At the DFT-HSE06 level, Al$_{\mathrm{Sn}}$ in ScPdCuSn (space group F$\bar{4}$3m, cubic) (site fraction 1/8) shows a density of states within about 0.4 eV of the Fermi level of 0.281 states/eV per atom.
According to DFT-PBEsol, Ti$_{6}$P$_{2}$O (space group C2/m, monoclinic) has a density of states within about 0.4 eV of the Fermi level of 0.660 states/eV per atom.
According to evGW0@r2SCAN, a 2D sheet of BSe (space group Fmm2, orthorhombic) (2-layer) (remark: doubtful: the result may owe much to the strain of another method's geometry) has a theoretical band gap of 3.9 eV.
At the DFT-r2SCAN level, a (10-10) film of AlSiO3 (about 8 Å thick (on the ordered crystal's own axes), with Se for the outermost O) shows an ionization potential of 5.2 eV.